Q: What does r2SCAN+rVV10 give for atomic H adsorbed on the clean TaC(100) surface (coverage of 0.78 nm⁻²)?
A: The shortest adsorbate–surface H–Ta distance is 1.81 Å.